| compound | space group | system | theory | remark | result |
|---|---|---|---|---|---|
| Bi₂GeO₅ | Cmc2₁ | - | PBE | - | crystal density 7.77 g/cm3; formation energy ΔEcp relative to the most competing phases 10 meV atom⁻¹; cohesive energy (E_coh) 4.45 eV atom⁻¹ |
| NaAlS2 | I-42d | - | G₀W₀@r2SCAN | - | calculated smallest vertical QP gap minus fundamental QP gap (G₀W₀ without e–h interaction) 0.00 eV |
| CsNiO | Cmcm | - | r²SCAN | - | cell volume per atom 25.1 Å3/atom |
| CaFe2O4-type BaDy₂O₄ | - | - | r²SCAN | 4f moments left out | magnetization M 0.00 μB per atom |
| Ca₃Er₄Rh₂Po₂ | Imm2 | element: F | r²SCAN | 4f levels left out | calculated bandgap of the F-filled structure 0.00 eV |
| KLiCd3S4 | P3m1 | - | HSEsol | - | formation enthalpy -0.98 eV atom⁻¹ |
| Li₃Ga₄ | P-4m2 | - | r²SCAN | - | formation enthalpy -0.35 eV atom⁻¹ |
| Ti₂Al₅Si | P-4m2 | - | PBE | - | formation enthalpy -0.42 eV atom⁻¹ |